NiNb₃(PO₄)₆ (space group P1) / DFT-HSE06 / size of the largest magnetic moment inside any nickel atomic sphere: 0.97 μ_B
Cs₂CuF₆ (space group I4/mmm) / DFT-HSE06 / size of the largest magnetic moment inside any copper atomic sphere: 0.52 μ_B / size of the largest magnetic moment inside any fluorine atomic sphere: 0.14 μ_B
orthorhombic LuCrO₃ / DFT-HSE06 / size of the largest magnetic moment inside any chromium atomic sphere: 2.42 μ_B [observed: ordered moment = 2.5 μB (orthorhombic perovskite, for Cr, neutron diffraction)]
BaSrRhO₃ (space group C2/m) / DFT-HSE06 / size of the largest magnetic moment inside any rhodium atomic sphere: 0.60 μ_B / size of the largest magnetic moment inside any oxygen atomic sphere: 0.27 μ_B